r2SCAN, with a core hole run on In3Al3SiS8 in P222, element: In finished: average In 3d5/2 core-electron binding energy (CEBE) in the core-hole approach = 444.25 eV, site-to-site spread in In 3d5/2 binding energy (max − min) = 0.56 eV